Computed values

| Crystal | Case | Theory | Remark | Result |
|---|---|---|---|---|
| β-Si3N4(0001) with 6.0 OH and 6.0 NH per nm², carrying the product of O-H* + Ru(EtCp)(dmpd) → O-Ru(EtCp)* + Hdmpd | H2 adsorbed, 1.50 nm² surface unit cell | r2SCAN+rVV10 | includes a rearrangement of the surface; the reference surface relaxed to a lower form; the slab has a lower form | minimum H(molecule)–Ru(surface) distance 1.73 Å; maximum H-H bond elongation in the molecule upon adsorption 15 %; net Bader charge on the adsorbed molecule -0.02 e |
| bare TiN(100) slab | reaction Ru(chd)(CO)3 → Ru(chd)(CO)2* + CO* (Ru(chd)(CO)3 = tricarbonyl(1,3-cyclohexadiene)ruthenium) at a full inhibitor layer of trimethoxy(propyl)silane (bound by Si(nPr)(OMe)3 → SiC5H13O2* + CH3O*; 1.7 per nm²), less one molecule per cell,, 1.78 nm² surface unit cell | r2SCAN+rVV10 | - | q_Bader of the reacting Ti atom at the transition state 1.85 e; q_Bader of the reacting Ru atom at the transition state 0.66 e; q_Bader of the reacting C atom at the transition state 0.98 e |